Crystal, Symmetry, System, Method, Result
KLi2AcBi2, P-3m1, -, HSE06 hybrid DFT, calculated minimum direct band gap 1.316 eV; directionally averaged hole effective mass (harmonic mean) 0.208 m0
Bi2STeI2, "Pm, monoclinic", "2D sheet, 2 monolayers", GW (G₀W₀@PBEsol), calculated minimum direct band gap 2.258 eV
scandium aluminate perovskite(100) surface, -, 5.2-Å-thick slab, r2SCAN meta-GGA, calculated minimum direct band gap 3.661 eV
Rb2MgCl2I2, I4/mmm, "(100) surface, 12.7 Å film", HISS+SOC, calculated minimum direct band gap 4.404 eV